{"formula": "cubic Pb2ScTaO6", "sg": "Fm-3m", "case": "holes", "xc": "HSE06 with spin–orbit coupling", "highest power factor over relaxation time (with a coefficient of at least 100 microvolt per K, 600 K) [×10¹⁰ W/(m K² s)]": 34}
{"formula": "GaBF4", "sg": "Pnma", "case": "electrons", "xc": "HSE06 with spin–orbit coupling", "highest power factor over relaxation time (with a coefficient of at least 100 microvolt per K, 600 K) [×10¹⁰ W/(m K² s)]": 25}
{"formula": "Bi₂P₄O₁₃", "sg": "#15", "case": "hole-type charge carriers", "xc": "r2SCAN with spin–orbit coupling", "highest power factor over relaxation time (300 K) [×10¹⁰ W/(m K² s)]": 8.7, "highest power factor over relaxation time (600 K) [×10¹⁰ W/(m K² s)]": 12, "highest power factor over relaxation time (900 K) [×10¹⁰ W/(m K² s)]": 13}
{"formula": "barium hydroxide", "sg": "#14", "case": "hole-type charge carriers", "xc": "r2SCAN with spin–orbit coupling", "remark": "The holes are so heavy that they may hop rather than move in bands, which the calculation assumes", "highest power factor over relaxation time (300 K) [×10¹⁰ W/(m K² s)]": 4.4, "highest power factor over relaxation time (600 K) [×10¹⁰ W/(m K² s)]": 6.0, "highest power factor over relaxation time (900 K) [×10¹⁰ W/(m K² s)]": 6.5}
{"formula": "CaAgAlF₆", "sg": "#163", "case": "hole-type charge carriers", "xc": "r2SCAN with spin–orbit coupling", "remark": "The holes are so heavy that they may hop rather than move in bands, which the calculation assumes", "highest power factor over relaxation time (300 K) [×10¹⁰ W/(m K² s)]": 13}
{"formula": "ZrGeTe₃Se", "sg": "#36", "case": "hole-type charge carriers", "xc": "r2SCAN with spin–orbit coupling", "remark": "The undoped crystal's own electrons and holes change the coefficient by 10 μV/K or more up to 10¹⁸ per cm³ at 600 K and up to 10¹⁹ at 900 K, and the second set's often at heavier doping and lower temperature too. Those values hang on the gap, and on giving electrons and holes the same relaxation time. r2SCAN usually makes a gap too narrow. HSE06 gives these bands a gap of 0.84 eV", "highest power factor over relaxation time (with a coefficient of at least 100 microvolt per K, 600 K) [×10¹⁰ W/(m K² s)]": 11}
{"formula": "AgC2N3", "sg": "P3121", "case": "holes", "xc": "r2SCAN with spin–orbit coupling", "highest power factor over relaxation time (300 K) [×10¹⁰ W/(m K² s)]": 11, "highest power factor over relaxation time (600 K) [×10¹⁰ W/(m K² s)]": 18, "highest power factor over relaxation time (900 K) [×10¹⁰ W/(m K² s)]": 19}
{"formula": "copper(III) oxide", "sg": "#43", "case": "hole-type charge carriers", "xc": "HSE06 with spin–orbit coupling", "remark": "The holes are so heavy that they may hop rather than move in bands, which the calculation assumes", "highest power factor over relaxation time (300 K) [×10¹⁰ W/(m K² s)]": 21, "highest power factor over relaxation time (600 K) [×10¹⁰ W/(m K² s)]": 30, "highest power factor over relaxation time (900 K) [×10¹⁰ W/(m K² s)]": 30}
{"formula": "Bi₂TeI", "sg": "#166", "case": "hole-type charge carriers", "xc": "HSE06 with spin–orbit coupling", "highest power factor over relaxation time (300 K) [×10¹⁰ W/(m K² s)]": 5.0, "highest power factor over relaxation time (600 K) [×10¹⁰ W/(m K² s)]": 4.4, "highest power factor over relaxation time (900 K) [×10¹⁰ W/(m K² s)]": 3.9}
{"formula": "La2Te4O11", "sg": "C2/c", "case": "electrons", "xc": "r2SCAN with spin–orbit coupling", "highest power factor over relaxation time (600 K) [×10¹⁰ W/(m K² s)]": 12}
{"formula": "Ti3AlC2", "sg": "P63/mmc", "case": "holes", "xc": "HSE06 with spin–orbit coupling", "highest power factor over relaxation time (300 K) [×10¹⁰ W/(m K² s)]": 3.0, "highest power factor over relaxation time (600 K) [×10¹⁰ W/(m K² s)]": 6.2, "highest power factor over relaxation time (900 K) [×10¹⁰ W/(m K² s)]": 7.1}
{"formula": "Hf₃Ir₅B₂", "sg": "#127", "case": "conduction electrons", "xc": "HSE06 with spin–orbit coupling", "highest power factor over relaxation time (600 K) [×10¹⁰ W/(m K² s)]": 0.079, "highest power factor over relaxation time (900 K) [×10¹⁰ W/(m K² s)]": 0.40}
{"formula": "W₂MoSe₄S₂", "sg": "#156", "case": "hole-type charge carriers", "xc": "r2SCAN with spin–orbit coupling", "remark": "The undoped crystal's own electrons and holes change the coefficient by 10 μV/K or more up to 10¹⁸ per cm³ at 600 K and up to 10¹⁹ at 900 K, and the second set's often at heavier doping and lower temperature too. Those values, of which some even have their sign reversed, hang on the gap, and on giving electrons and holes the same relaxation time. r2SCAN usually makes a gap too narrow. HSE06 gives these bands a gap of 0.84 eV", "highest power factor over relaxation time (with a coefficient of at least 100 microvolt per K, 600 K) [×10¹⁰ W/(m K² s)]": 9.2}
{"formula": "potassium lanthanum hexacyanoferrate(II)", "sg": "#163", "case": "hole-type charge carriers", "xc": "r2SCAN with spin–orbit coupling", "remark": "The holes are so heavy that they may hop rather than move in bands, which the calculation assumes", "highest power factor over relaxation time (300 K) [×10¹⁰ W/(m K² s)]": 5.4, "highest power factor over relaxation time (600 K) [×10¹⁰ W/(m K² s)]": 4.8, "highest power factor over relaxation time (900 K) [×10¹⁰ W/(m K² s)]": 4.2}
{"formula": "W3MoSe4S4", "sg": "P-6m2", "case": "holes", "xc": "r2SCAN with spin–orbit coupling", "remark": "The undoped crystal's own electrons and holes change the coefficient by 10 μV/K or more up to 10¹⁹ per cm³ at 900 K, and the second set's often at heavier doping and lower temperature too. Those values hang on the gap, and on giving electrons and holes the same relaxation time. r2SCAN usually makes a gap too narrow. HSE06 gives these bands a gap of 0.95 eV", "highest power factor over relaxation time (300 K) [×10¹⁰ W/(m K² s)]": 2.6, "highest power factor over relaxation time (600 K) [×10¹⁰ W/(m K² s)]": 9.8, "highest power factor over relaxation time (900 K) [×10¹⁰ W/(m K² s)]": 21}
{"formula": "MgMo2O7", "sg": "P21/c", "case": "holes", "xc": "r2SCAN with spin–orbit coupling", "remark": "The holes are so heavy that they may hop rather than move in bands, which the calculation assumes", "highest power factor over relaxation time (300 K) [×10¹⁰ W/(m K² s)]": 5.1}
{"formula": "Ag₂Hf(PO₄)₂", "sg": "#147", "case": "hole-type charge carriers", "xc": "HSE06 with spin–orbit coupling", "remark": "The holes are so heavy that they may hop rather than move in bands, which the calculation assumes", "highest power factor over relaxation time (300 K) [×10¹⁰ W/(m K² s)]": 17, "highest power factor over relaxation time (600 K) [×10¹⁰ W/(m K² s)]": 16, "highest power factor over relaxation time (900 K) [×10¹⁰ W/(m K² s)]": 13}
{"formula": "Zn3(AsO4)2·8H2O", "sg": "C2/m", "case": "holes", "xc": "HSE06 with spin–orbit coupling", "remark": "The holes are so heavy that they may hop rather than move in bands, which the calculation assumes", "highest power factor over relaxation time (300 K) [×10¹⁰ W/(m K² s)]": 3.7, "highest power factor over relaxation time (600 K) [×10¹⁰ W/(m K² s)]": 4.6, "highest power factor over relaxation time (900 K) [×10¹⁰ W/(m K² s)]": 5.7}
{"formula": "barium oxychloride", "sg": "#186", "case": "conduction electrons", "xc": "HSE06 with spin–orbit coupling", "highest power factor over relaxation time (300 K) [×10¹⁰ W/(m K² s)]": 4.9}
{"formula": "Y₂Mo₄O₁₅", "sg": "#14", "case": "conduction electrons", "xc": "HSE06 with spin–orbit coupling", "highest power factor over relaxation time (600 K) [×10¹⁰ W/(m K² s)]": 3.4, "highest power factor over relaxation time (900 K) [×10¹⁰ W/(m K² s)]": 3.3}
{"formula": "21R-silicon carbide", "sg": "#160", "case": "hole-type charge carriers", "xc": "HSE06 with spin–orbit coupling", "highest power factor over relaxation time (900 K) [×10¹⁰ W/(m K² s)]": 58}
{"formula": "PZT 75/25", "sg": "#6", "case": "hole-type charge carriers", "xc": "r2SCAN with spin–orbit coupling", "highest power factor over relaxation time (with a coefficient of at least 100 microvolt per K, 300 K) [×10¹⁰ W/(m K² s)]": 8.8}
{"formula": "RbCdAuS2", "sg": "Pcca", "case": "holes", "xc": "r2SCAN with spin–orbit coupling", "highest power factor over relaxation time (with a coefficient of at least 100 microvolt per K, 600 K) [×10¹⁰ W/(m K² s)]": 13}
{"formula": "Na3Ca2TaO6", "sg": "Fddd", "case": "holes", "xc": "r2SCAN with spin–orbit coupling", "highest power factor over relaxation time (900 K) [×10¹⁰ W/(m K² s)]": 18}